Compound, Symmetry, System, Theory, Remark, Result
reaction ZrBr4* + Al* → ZrBr3* + AlBr* on Al-terminated D023-ZrAl3(110), -, -, harmonic transition-state theory on optB88-vdW//rev-vdW-DF2, "the same calculation in rev-vdW-DF2 missed its lab check on barriers; the saddle is only one stage's, and another may be higher; the barrier may be too low, as DFT didn't follow the whole path; DFT didn't follow the whole path", "log10 of the forward rate constant in s⁻¹ (200 °C, per site at unit coverages) 2.8; log10 of the forward rate constant in s⁻¹ (300 °C, per site at unit coverages) 4.6; log10 of the forward rate constant in s⁻¹ (400 °C, per site at unit coverages) 5.8; log10 of the backward rate constant in s⁻¹ (300 °C, per site at unit coverages) 10.0"
aluminum antimonide, F-43m, "Sb_Al at the ISF on the (111) plane, charge 0", PBEsol on rescaled r2SCAN geometries (VASP), not checked against measurements, "segregation energy (on the site nearest the fault plane, negative if bound) -0.188 eV"
amorphous InGaZnO4 of low density (5.24 g/cm³), -, "Ga atom (bonded to 5 O; 3.85 Å from the defect) at an O vacancy with one H 2.4 Å away (charge -1; as H on metal; the missing O was bonded to 1 Ga and 2 Zn; the metals nearest to the vacant site are Zn at 1.5 Å, Ga at 1.6 Å, Zn at 1.6 Å, Zn at 3.5 Å and Ga at 3.6 Å)", LAK on r2SCAN geometries, "such values missed their lab check; a learned potential made the glass; metals trap two of the electrons, and in HSE06 such forms are almost never as stable as charge +1", quadrupole coupling C_Q of ⁷¹Ga -8.5 MHz
reaction MoCp2Cl2* → MoCp2Cl* + Cl* on Mo(110) precovered with 11.4 O per nm², -, 1.75 nm² cell, rev-vdW-DF2, "this method missed its lab check on clean surfaces' barriers; the layer has a lower arrangement that the search missed; the barrier may be far too high, as the path may not begin at the reactant's lowest pose; the layer rearranges into a higher form than its reference, and a lower one may exist; any barrier to entering the layer is left out; no saddle was found on the path", energy of the proposed path's top relative to the gas-phase reactant -2.07 eV
SnF₄ (001), -, "reaction Sn* + 4 F* + 2 NMe3(g) → Sn vacancy + SnF4(NMe3)2(g) at a top Sn atom (originally bonded to 6 F), 1.65 nm² cell", r2SCAN+rVV10, not checked against measurements, overall reaction energy per atom removed 1.49 eV
monoclinic hafnia, -, "aluminum-for-hafnium substitution paired with a sulfur-for-oxygen substitution, charge 0, spin 1/2, on the O site with 3 Hf at a mean 2.08 Å, about C1 symmetry, nucleus: O with 3 Hf at 2.09 to 2.12 Å, 3.04 Å from the atom with the most spin", HSE06, this charge is never the stable one, principal ¹⁷O hyperfine value (smallest in size) -1.59 MHz; principal ¹⁷O hyperfine value (middle in size) -1.63 MHz; principal ¹⁷O hyperfine value (largest in size) -11.3 MHz; core-polarization part of the isotropic ¹⁷O hyperfine coupling 2.46 MHz
a free-standing (011) film of 8 cation layers cut from polar orthorhombic (Pca21) Hf0.5Zr0.5O2, -, "polar axis c, Hf and Zr in alternate planes, at +1.5% biaxial strain, with 1 × (OH⁻ added on the positive face and H⁺ added on the negative face) per 39 Å² cell", r2SCAN+rVV10, not checked against measurements; the bare film is only metastable; sensitive to the arrangement of H, "change in ionisation energy from the bare film (from the bulk band edge, mean of both faces) 0.22 eV"
perovskite-type BaZrO₃ co-doped on the Zr sublattice with 1 Al and 1 Ta per 8 formula units, -, "lowest arrangement found, stress-free, space group Pm-3m, pseudocubic axes a ≤ b ≤ c", PBEsol on r2SCAN+rVV10 geometries, not checked against measurements, mean Born effective charge of Ba along a 2.76 e; mean Born effective charge of Ba along b 2.76 e; mean Born effective charge of Ba along c 2.76 e; mean Born effective charge of Zr along a 6.07 e; mean Born effective charge of Zr along b 6.07 e; mean Born effective charge of Zr along c 6.07 e
V_O defect in the interface region of a-La₂O₃ on a-SiO₂, -, "1.8 Å into the amorphous La2O3 from interface 1, at a site bonded to 4 La, Fermi level at the VBM of amorphous La2O3, against O2 molecules", HISS, one site in one model; the defect moves or rebonds away from this site; not converged with the cell's size; a lower structure may be missing; not checked against measurements, formation energy (charge +2) -3.09 eV
iridium, Fm-3m, "randomly distributed substitutional Mo on Ir sites, 12.0 per 100 lattice sites", LDA on PBEsol geometries, -, density of states at the Fermi level 0.83 states/(eV atom)
amorphous In-Ga-Zn oxide (In:Ga:Zn = 1:3:2), -, "Zn atom (bonded to 5 O; 3.44 Å from the defect) at an O vacancy holding one H (charge -1; as H on metal; the missing O was bonded to 2 Ga and 1 Zn; nearest metals Ga at 1.6 Å, Zn at 1.7 Å, Ga at 1.9 Å, Ga at 2.9 Å and Zn at 3.4 Å)", r2SCAN, "such values missed their lab check; a learned potential made the glass; it may ionize in a larger cell; metals trap two of the electrons, and in HSE06 such forms are almost never as stable as charge +1", quadrupole coupling C_Q of ⁶⁷Zn -18.1 MHz; field-gradient asymmetry η 0.44
α-cristobalite SiO₂(101) at a hydroxyl coverage of 4.9 nm⁻² (one OH per silanol Si), -, "reaction O-H* + Ti(OtBu)4 → O-Ti(OtBu)3* + tBuOH (first ligand exchange), 1.63 nm² cell", transition-state theory on HSE06-D3(BJ)//r2SCAN+rVV10 with a ωB97M-V cluster correction, r2SCAN+rVV10 missed its lab check on barriers, "log10 of the rate constant of crossing the barrier in s⁻¹ (from the adsorbed state, 100 °C) 6.4; log10 of the rate constant of crossing the barrier in s⁻¹ (from the adsorbed state, 200 °C) 7.7; log10 of the rate constant of crossing the barrier in s⁻¹ (from the adsorbed state, 300 °C) 8.6; log10 of the rate constant of crossing the barrier in s⁻¹ (from the adsorbed state, 400 °C) 9.2"
bare p(2x2) Si(100) slab with buckled Si–Si dimers, -, "band of the C-H stretch of CH bonded to two C and Hf (5 modes per cell) at the reacting site after the step HfCp(NMe2)3 → Hf(C5H5)(NMe2)2* + NMe2*, 1.2 nm² cell", PBEsol, not checked against measurements; the product may have lower forms, "infrared intensity (per cell, field normal to the surface) 6.0 km/mol"
bulk solid phase of ZrF₄, C2/c, etch reaction ZrF4(s) + iPrOH(g) → ZrF3(OiPr)(g) + HF(g), ωB97M-V//r2SCAN+rVV10, only r2SCAN+rVV10 has a lab check's verdict, overall reaction energy per atom removed 2.95 eV
Ge(110):H (1 H per top Ge), -, "etch step (*Ge)(*GeH)2Ge(NH2) + H2O(g) → (*Ge)(*GeH)Ge(NH2)(OH) + *GeH2 (H2O breaking the Ge-Ge chain bond), 1.36 nm² cell", rev-vdW-DF2//r2SCAN+rVV10, not checked against measurements, adsorption energy before reaction (negative if bound) -0.35 eV; reaction energy (from the separated reactants to the product) 1.04 eV
amorphous In-Ga oxide (In:Ga = 3:1), -, "O atom (bonded to 4 In; to 2 In and 1 Ga without the defect; 2.61 Å from the defect) at interstitial H (charge -1; as H on metal; nearest metals Ga at 1.6 Å, In at 2.4 Å, In at 3.1 Å, In at 3.3 Å and Ga at 3.6 Å)", HSE06 on r2SCAN geometries, such values missed their lab check; a learned potential made the glass; usually not the lowest form at this charge; includes a lasting rearrangement of the glass, quadrupole coupling C_Q of ¹⁷O 2.38 MHz
aqueous cleavage of the Ge-N bond of Ge(OH)3-NHGeH3 (a cluster model of germanium oxynitride) by H2O2 (keeping its O-O bond), -, "3 further explicit waters, etchant at 1 mol/L, associative path", LC-ωPBE-D3(BJ)/SMD//B3LYP-D4, this method missed its lab check, "Gibbs energy of the third intermediate relative to the separated reactants (adduct, 25 °C) 1.4 kJ/mol; Gibbs energy of the fourth transition state relative to the separated reactants (Ge-N breaks, 25 °C) 40.4 kJ/mol; Gibbs energy of the product complex relative to the separated reactants (25 °C) 3.5 kJ/mol"
silicon carbide, F-43m, "in biaxial tension in (100), equal strains in the plane, free along its normal", r2SCAN, -, distance between the Si-C neighbours that the load stretches most (at 22% biaxial strain) 2.088 Å; distance between the Si-C neighbours that the load stretches most (at 24% biaxial strain) 2.108 Å; distance between the Si-C neighbours that the load stretches most (at 26% biaxial strain) 2.129 Å; distance between the Si-C neighbours that the load stretches most (at 28% biaxial strain) 2.147 Å; distance between the Si-C neighbours that the load stretches most (at 30% biaxial strain) 2.165 Å; distance between the Si-C neighbours that the load stretches most (at 32% biaxial strain) 2.141 Å
rock-salt lead(II) selenide, -, titanium at an interstitial site, DD-RSH-CAM, this charge state isn't settled, "distance from the Ti atom to its nearest neighbour, Se (charge +3) 2.52 Å; distance from the Ti atom to its nearest neighbour, Se (charge +2) 2.65 Å"
t-phase Hf₀.₂₅Zr₀.₇₅O₂ (space group P42/nmc) with 6.25 cation% Ti, -, "stress-free, one quasi-random Zr23Hf7Ti2O64 cell", HSE06 on r2SCAN+rVV10 geometries, not checked against measurements, highest filled level relative to the polar Pca21 phase's (aligned at the anions) -0.13 eV; lowest empty level relative to the polar Pca21 phase's (aligned at the anions) 0.31 eV
amorphous Ga-Zn oxide (Ga:Zn = 2:1), -, "96 O atoms, defect-free, quenched sample 4", HSE06 on r2SCAN geometries, such values missed their lab check; a learned potential made the glass, mean size of the quadrupole coupling C_Q of ¹⁷O (over all) 4.90 MHz; mean size of the quadrupole coupling C_Q of ¹⁷O (over the 4 bonded to 2 metals) 5.06 MHz; mean size of the quadrupole coupling C_Q of ¹⁷O (over the 80 bonded to 3 metals) 5.27 MHz; mean size of the quadrupole coupling C_Q of ¹⁷O (over the 12 bonded to 4 metals) 2.37 MHz
tantalum mononitride, P-6m2, scandium-for-tantalum substitution, optB86b-vdW on r2SCAN geometries, not checked against measurements, solution energy (against bulk Sc and bulk Ta) -0.18 eV
aqueous-phase reaction between Br₂ and AlCl₂(NH₂)(H₂O) forming NH₂Br and AlBrCl₂(H₂O), -, "undissociated molecules at 1 mol/L in pure water, no explicit solvent", ωB97M-V/SMD//B3LYP-D4, checked against only a few measurements, Gibbs energy of reaction at 25 °C 54.0 kJ/mol; electronic energy of reaction 60.3 kJ/mol
GeSi₃, P-4m2, "nickel-for-germanium substitution, an ordered alloy", r2SCAN, "may be far off, from a poor partition", Bader charge of the Ni atom (defect charge +1) -0.60 e